First-principles data

Q: What does PBEsol on HSE06 geometries give for a vacancy of Si next to interstitial H in diamond cubic Si (Fd-3m) (charge 0, spin 1/2, about Cs symmetry, nucleus: Si with 4 Si at 2.34 to 2.38 Å, 5.95 Å from the atom with the most spin, mean of 2 alike)?
A: The spin density integrated over the atom's Voronoi cell is 0.022 electrons.

Task: estimate the DD-PBE0 on HSE06 geometries result for the hafnium self-interstitial in monoclinic HfO2 (P2_1/c, #14) (charge +3, spin 1/2, about C1 symmetry, nucleus: Hf with 7 O at 2.06 to 2.19 Å, 3.28 Å from the atom with the most spin).
Answer: spin density integrated over the atom's Voronoi cell 0.005 electrons

Task: estimate the r2SCAN on HSE06 geometries result for a vacancy of C next to interstitial H in 3C-SiC (F-43m) (3C polytype, charge 0, spin 1/2, about C2v symmetry, nucleus: Si with 4 C at 1.89 Å, 3.01 Å from the atom with the most spin, mean of 2 alike).
Answer: spin density integrated over the atom's Voronoi cell 0.017 electrons

Q: What does r2SCAN on HSE06 geometries give for Y on Si's site in alpha-quartz SiO2 (P3221) (charge +1, spin 1, about C1 symmetry, nucleus: Si with 4 O at 1.59 to 1.67 Å, 3.94 Å from the atom with the most spin) (remark: a lower, rearranged state exists)?
A: The spin density integrated over the atom's Voronoi cell is -0.010 electrons.